Calculated properties

(101̄0) AlCu₂Ba surface (R3̄m), t_film = 7.4 Å | r2SCAN (remark: doubtful) | density of states within about 0.2 eV of the Fermi level: 0.526 states/eV per atom
(101̄0) Nb₃Ti₃Ge₂Si surface (P6̄2m), t_film = 11.8 Å | HSE06 | density of states within about 0.2 eV of the Fermi level: 0.473 states/eV per atom
Rh3In (Pmmn), (001) surface, 9.5 Å film | PBEsol | density of states within about 0.2 eV of the Fermi level: 1.331 states/eV per atom
(112̄0) NiAs-type IrSb surface, t_film = 12.0 Å | PBEsol | density of states within about 0.2 eV of the Fermi level: 0.434 states/eV per atom
Ir2PdGa3 (P4/mmm), (110) surface, 6.2 Å film | r2SCAN+D3(BJ)+SOC | density of states within about 0.2 eV of the Fermi level: 0.535 states/eV per atom
(110) InAg₂Ca surface (Fm3̄m), t_film = 9.8 Å | PBEsol | density of states within about 0.2 eV of the Fermi level: 0.485 states/eV per atom
Ni7Cu3 (C2/m), (100) surface, 12.3 Å film | HSEsol | density of states within about 0.2 eV of the Fermi level: 0.215 states/eV per atom | spin polarisation near the Fermi level: 16.93 % | largest spin moment on one atom: 0.899 μB
ScSrP, (100) surface slab, thickness ≈ 10 Å, indices referred to the ordered cell, Sn substituted for the outermost Sc | PBEsol | density of states within about 0.2 eV of the Fermi level: 0.876 states/eV per atom
Ru₂Sc₃Mg (P4/mmm) | WC (remark: doubtful) | density of states within about 0.2 eV of the Fermi level: 0.640 states/eV per atom
(101̄0) AlTaTi surface (P6₃/mmc), t_film = 15.8 Å | HSE06 | density of states within about 0.2 eV of the Fermi level: 0.462 states/eV per atom
(0001) Sn₂Ir₂Zn surface (P3̄m1), t_film = 11.0 Å | r2SCAN | density of states within about 0.2 eV of the Fermi level: 0.368 states/eV per atom
CuYbSb₂, (100) surface slab, thickness of about 13 Å, with substitution of the outermost Yb by Lu | HSE06 | density of states within about 0.2 eV of the Fermi level: 0.318 states/eV per atom
(100) Ru₅VTa₂ surface (Pbam), t_film = 10.7 Å | HSE06 | density of states within about 0.2 eV of the Fermi level: 0.430 states/eV per atom
(110) Al₅Cu₂Ni₂Co surface (P4mm), t_film = 6.1 Å | HSE06 (remark: doubtful) | density of states within about 0.2 eV of the Fermi level: 0.249 states/eV per atom
(100) Rh₂NpGe₂ surface (I4/mmm), t_film = 4.0 Å | PBEsol (remark: doubtful) | density of states within about 0.2 eV of the Fermi level: 1.755 states/eV per atom
MoV (Pm3̄m) | vdW-DF3-opt2 | density of states within about 0.2 eV of the Fermi level: 0.661 states/eV per atom | mean Fermi velocity: 6.915 10⁵ m/s | shear modulus (Hill average): 74.88 GPa | Young's modulus (Hill average): 203.2 GPa | elastic constant C11: 400.1 GPa | elastic constant C12: 154.3 GPa
(101̄0) W₂Nb surface (P3̄m1), t_film = 7.8 Å | PBEsol | density of states within about 0.2 eV of the Fermi level: 0.948 states/eV per atom
Al₂FeMn, (110) surface slab, thickness of about 8 Å, with substitution of the outermost Al by In | PBEsol | density of states within about 0.2 eV of the Fermi level: 0.702 states/eV per atom | spin polarisation near the Fermi level: -17.37 % | largest spin moment on one atom: 2.696 μB
(101̄0) Pd₃Ca₂Sb surface (P6₃/mmc), t_film = 9.7 Å | r2SCAN (remark: doubtful) | density of states within about 0.2 eV of the Fermi level: 0.487 states/eV per atom
(112̄0) Al₄PdSi surface (R3̄m), t_film = 8.5 Å | r2SCAN (remark: doubtful) | density of states within about 0.2 eV of the Fermi level: 0.344 states/eV per atom
Ni₃IrB₂, (100) surface slab, ≈11-Å-thick layer, film plane {111} in the underlying cubic frame, outermost Ir exchanged for Pd | LDA | density of states within about 0.2 eV of the Fermi level: 0.419 states/eV per atom
Cu₂Nb (P6/mmm) | mBEEF | density of states within about 0.2 eV of the Fermi level: 0.279 states/eV per atom | mean Fermi velocity: 5.714 10⁵ m/s
(0001) D019 Ir₃Mo surface, t_film = 8.7 Å | WC | density of states within about 0.2 eV of the Fermi level: 0.780 states/eV per atom
(110) Ga₂Co₃Fe surface (P4/mmm), t_film = 4.0 Å | PBEsol | density of states within about 0.2 eV of the Fermi level: 1.270 states/eV per atom | spin polarisation near the Fermi level: -59.92 % | largest spin moment on one atom: 2.708 μB